DFT results

| Formula | Symmetry | System | Method | Remark | Result |
|---|---|---|---|---|---|
| Sn at the Σ5 (001) twist grain boundary in fcc Ir | - | substituting on the most compressed Ir site, one solute atom per 0.74 nm² | DFT (r2SCAN) | this method missed its lab check | segregation energy from a substitutional site in bulk Ir (negative if bound) 0.17 eV |
| MgO | Fm-3m | F on O's site next to Ti on Mg's site, charge 0, spin 3/2, about Cs symmetry, nucleus: Ti with 5 O at 2.22 to 2.23 Å and 1 F at 2.28 Å, part of the defect and with the most spin | DD-PBE0 on HSE06 geometries | not checked against measurements | quadrupole coupling eQVzz/h of ⁴⁷Ti 32.3 MHz |
| clean amorphous InGaZnO₄ after replacing O with 2 F at 0.9 nm⁻² | - | recoil ejection of InF from the surface, kick along the outward normal to the group InF as a whole with ligands that it shared with its neighbours, which has 3 In-O and 1 F-Ga bonds to the surface and whose In lies 1.10 Å below the highest atom, 1.16 nm² cell at 0 K | PBEsol on r2SCAN geometries | not checked against measurements; a learned potential made the glass | frozen-atom removal energy (to take neutral InF far away with every atom frozen) 7.45 eV |
| Si vacancy on the Si-terminated (112) surface of C11b WSi₂ | - | top atoms shifted to the lowest form found in the cut's own cell | DFT (PBEsol) | not checked against measurements; may depend on the cell's size; this form of the face wouldn't be stable in equilibrium; may not be converged with the cell's size | effective formation energy (against the bulk, stoichiometric crystal at 300 °C) 0.90 eV |